Crystal  System  Method  Remark  Segregation energy, E_seg, with respect to the most stable bulk site in Ir (negative for attraction) [eV]
Pt diffusion along the coincidence interface of Ir(111) with Ti-terminated TiN(111)  matched at 16:13 surface cells, rotated by 13.9°, TiN strained by 0.8% and 0.8%  RPBE  the same calculation in r2SCAN missed its lab check; an idealized interface; metastable, as the host can rebuild around the defect  -0.35